Simulation summary

compound, symmetry, system, theory, result
WMo, Imma, "+2.4% uniaxial strain along [010], other dimensions held", PBEsol, mean distance to the nearest neighbour 2.720 Å; shortest distance from W to its first shell of neighbours 2.720 Å; longest distance from W to its first shell of neighbours 2.767 Å
ordered Mg0.5Zn0.5O, "Pmc2_1, orthorhombic", "+2% uniaxial strain along [100], other dimensions held", rigid-ion Morse (force field), "energy relative to the unstrained cell 2.736 meV/atom; uniaxial stress, positive in tension 3.660 GPa"